Relaxed structures from a DFT study of these cases:
- a (001) superlattice of rock-salt MgO and BeO; 1 and 1 cation planes in turn, stress-free
- wurtzite BeO; stress-free

They can include metastable forms, forms that only their symmetry keeps from distorting, and reference structures, such as a clean host or a free molecule. Many lattices were held, and may come from another functional. Learned potentials proposed many of the starting structures, and made any amorphous part.

A crystal, started in the rock salt structure (BeMgO2), loosely relaxed in PBEsol with the lattice free:
{"group": "P2_1", "cell": {"a": 2.98, "b": 4.696, "c": 5.248, "beta": 90.01}, "sites": [["Be", "2a", 0.4999, 0.0542, 0.3442], ["Mg", "2a", 0, 0.5417, 0.1854], ["O", "2a", 0.0002, 0.9675, 0.1864], ["O", "2a", 0.4999, 0.8983, 0.6207]]}

A crystal, started in the rock salt structure (BeMgO2), relaxed in PBEsol with the lattice free:
{"group": "P2_1", "cell": {"a": 4.071, "b": 4.231, "c": 4.264, "beta": 92.33}, "sites": [["Be", "2a", 0.0884, 0.5774, 0.6389], ["Mg", "2a", 0.4979, 0.4993, 0.2307], ["O", "2a", 0.0038, 0.9325, 0.6922], ["O", "2a", 0.4492, 0.4903, 0.7537]]}
